First-principles data

compound	symmetry	case	functional	result
Al0.492Pt0.508	Fm-3m, cubic	random mixed crystal	r2SCAN	formation energy -0.78 eV/atom
Ge4Te3Se	R3m	Se on Te's site, in the growth that favours it most	r2SCAN+rVV10 with HSE06 band edges	formation energy with Fermi level at valence band top (charge 0) 0.21 eV; formation energy with Fermi level at valence band top (charge -1) 1.09 eV; formation energy with Fermi level at valence band top (charge -2) 1.38 eV